Mo2Se2STe, 2D sheet by DFT (PBEsol) => mixing enthalpy ΔH_mix with respect to Mo2S3Te and Mo2Se3Te in the same 2D structure 6.666 meV per atom